Simulation summary

alpha-quartz SiO<sub>2</sub> (P3<sub>2</sub>21), V<sub>O</sub>-V<sub>Si</sub> complex, charge +1, spin 1/2, about C1 symmetry, nucleus: O with 1 O at 1.32 Å and 1 Si at 1.89 Å, 1.32 Å from the atom with the most spin / r2SCAN on HSE06 geometries (remark: this charge is never the stable one) / electric quadrupole interaction constant eQV_zz/h of O-17: -14.8 MHz / integrated spin magnetization in the atom's Voronoi volume: 0.409 electrons
InGaZnO4 (P2/m), vacancy of Ga, Ga and Zn ordered in rows, charge -2, spin 1/2, about Cs symmetry, nucleus: O with 2 Zn at 1.97 Å and 1 Ga at 2.15 Å, with the most spin / r2SCAN on HSE06 geometries (remark: this charge is never the stable one; a lower, rearranged state exists; the state is in doubt) / electric quadrupole interaction constant eQV_zz/h of O-17: -11.9 MHz / integrated spin magnetization in the atom's Voronoi volume: 0.761 electrons
monoclinic HfO<sub>2</sub>, C<sub>O</sub>-F<sub>O</sub> complex, charge +2, spin 1/2, on the O site with 3 Hf at a mean 2.08 Å and the O site with 3 Hf at a mean 2.08 Å, about C1 symmetry, nucleus: O with 1 C at 1.45 Å and 3 Hf at 2.20 to 2.21 Å, 1.45 Å from the atom with the most spin / r2SCAN on HSE06 geometries / electric quadrupole interaction constant eQV_zz/h of O-17: -7.32 MHz / integrated spin magnetization in the atom's Voronoi volume: 0.077 electrons
HfZrO<sub>4</sub> (Pc), Fe<sub>Hf</sub> defect, polar orthorhombic phase, Hf and Zr in alternate (001) planes, charge +2, spin 2, about C1 symmetry, nucleus: O with 1 Fe at 1.88 Å, 1 Hf at 2.16 Å and 1 Zr at 2.33 Å, 1.88 Å from the atom with the most spin / HSE06 (remark: a lower, rearranged state exists; the ground state is unsure; the sign means little, as η is near 1) / electric quadrupole interaction constant eQV_zz/h of O-17: 5.79 MHz / quadrupole asymmetry parameter: 0.99
wurtzite ZnO (P63mc), Ru on Zn's site, charge +1, spin 5/2, about C3v symmetry, nucleus: O with 4 Zn at 1.95 to 1.97 Å, 4.98 Å from the atom with the most spin, mean of 9 alike / r2SCAN on HSE06 geometries / electric quadrupole interaction constant eQV_zz/h of O-17: -0.21 MHz / integrated spin magnetization in the atom's Voronoi volume: 0.006 electrons
θ-Al<sub>2</sub>O<sub>3</sub> (C2/m), H<sub>i</sub> defect, charge 0, spin 1/2, about Cs symmetry, nucleus: O with 1 H at 1.52 Å and 3 Al at 1.78 to 1.92 Å, 1.52 Å from the atom with the most spin / r2SCAN on HSE06 geometries (remark: this charge is never the stable one) / electric quadrupole interaction constant eQV_zz/h of O-17: -0.43 MHz / integrated spin magnetization in the atom's Voronoi volume: 0.195 electrons
monoclinic ZrO<sub>2</sub>, Fe<sub>Zr</sub> defect, charge 0, spin 2, about C1 symmetry, nucleus: O with 1 Fe at 1.88 Å and 2 Zr at 2.10 Å, 1.88 Å from the atom with the most spin / r2SCAN on HSE06 geometries (remark: the ground state is unsure) / electric quadrupole interaction constant eQV_zz/h of O-17: -5.08 MHz / integrated spin magnetization in the atom's Voronoi volume: 0.021 electrons
rutile SnO2 (P42/mnm), Fe on Sn's site, charge -1, spin 5/2, about D2h symmetry, nucleus: O with 2 Sn at 2.04 Å and 1 Fe at 2.05 Å, 2.05 Å from the atom with the most spin, mean of 2 alike / r2SCAN on HSE06 geometries / electric quadrupole interaction constant eQV_zz/h of O-17: 5.81 MHz / integrated spin magnetization in the atom's Voronoi volume: 0.096 electrons
tetragonal SrTiO<sub>3</sub> (I4/mcm), Cu<sub>Ti</sub> defect, charge -2, spin 1/2, about C1 symmetry, nucleus: O with 1 Ti at 1.81 Å, 1 Cu at 2.10 Å and 4 Sr at 2.59 to 2.87 Å, 2.1 Å from the atom with the most spin, mean of 2 alike / r2SCAN on HSE06 geometries (remark: some of the distortion may be the host's own) / electric quadrupole interaction constant eQV_zz/h of O-17: -0.55 MHz / integrated spin magnetization in the atom's Voronoi volume: 0.015 electrons
α-quartz GeO2 (P3121), vacancy of Ge, charge -1, spin 1/2, about C1 symmetry, nucleus: O with 2 Ge at 1.74 to 1.75 Å, 2.87 Å from the atom with the most spin / r2SCAN on HSE06 geometries (remark: this charge is never the stable one) / electric quadrupole interaction constant eQV_zz/h of O-17: -7.34 MHz / integrated spin magnetization in the atom's Voronoi volume: 0.021 electrons
beta-Ga2O3 (C2/m), W on Ga's site, charge +2, spin 1/2, on the Ga site with 6 O at a mean 2.00 Å, about Cs symmetry, nucleus: O with 2 Ga at 1.89 to 2.04 Å and 1 W at 1.93 Å, 1.93 Å from the atom with the most spin, mean of 2 alike / DD-PBE0 on HSE06 geometries (remark: the sign means little, as η is near 1) / electric quadrupole interaction constant eQV_zz/h of O-17: 2.43 MHz
anatase TiO2 (I41/amd), Fe on Ti's site, charge +1, spin 3/2, about D2d symmetry, nucleus: O with 1 Fe at 1.86 Å and 2 Ti at 2.01 to 2.02 Å, 1.86 Å from the atom with the most spin, mean of 4 alike / r2SCAN on HSE06 geometries (remark: a lower, rearranged state exists) / electric quadrupole interaction constant eQV_zz/h of O-17: -5.62 MHz / integrated spin magnetization in the atom's Voronoi volume: 0.064 electrons
zircon-type HfSiO<sub>4</sub>, F<sub>O</sub> defect, charge 0, spin 1/2, about Cs symmetry, nucleus: O with 1 Si at 1.61 Å and 2 Hf at 2.17 Å, 1.61 Å from the atom with the most spin / DD-PBE0 on HSE06 geometries (remark: this charge is never the stable one; the sign means little, as η is near 1) / electric quadrupole interaction constant eQV_zz/h of O-17: 2.71 MHz